{"formula": "MnP-type FeP", "sg": "Pnma", "xc": "r2SCAN", "net moment [μB per atom]": 0.0}
{"formula": "Pd2GdSi2", "sg": "I4/mmm", "xc": "r2SCAN", "mean on site force constant (Gd) [N/m]": 98, "mean on site force constant (Pd) [N/m]": 116, "mean on site force constant (Si) [N/m]": 152}